Calculated properties

According to DFT (r2SCAN), an O atom (bonded to 2 In and 2 Zn; 3.36 Å from the defect) at an O vacancy holding one H (charge +1; as H on metal; the missing O was bonded to 1 In, 1 Ga and 1 Zn; nearest metals Ga at 1.6 Å, Zn at 2.1 Å, In at 2.5 Å, Zn at 3.0 Å and In at 3.6 Å) in low-density amorphous InGaZnO4 (5.24 g/cm³) (remark: such values missed their lab check; a learned potential made the glass) has a ¹⁷O C_Q of -3.34 MHz and a quadrupole asymmetry parameter η of 0.78.